Al5BaZn2 (space group Immm, No. 71) / WC (remark: doubtful: it includes the strain energy of another functional's geometry) / formation energy: -0.21 eV/atom
Cu2NiP3V18 (space group P3, No. 143) / HSE (remark: doubtful: it includes the strain energy of another functional's geometry) / formation energy: -0.37 eV/atom
Sb4Sc5Se (space group Immm, No. 71) / LDA (remark: doubtful: it includes the strain energy of another functional's geometry) / formation energy: -1.18 eV/atom
Rh2RuZr3 (space group P-3m1, No. 164) / r²SCAN / formation energy: -0.76 eV/atom